First-principles data

compound, symmetry, theory, remark, alloy formation enthalpy from the P3̄m1 parent compounds PtPd₂ and PtAu₂ [meV per atom]
Au₃PdPt₂, "P3̄m1, no. 164", GGA-PBEsol, doubtful, -23.66
Au₅Pd₃Pt₄, "Cm, no. 8", GGA-PBEsol, doubtful, -24.59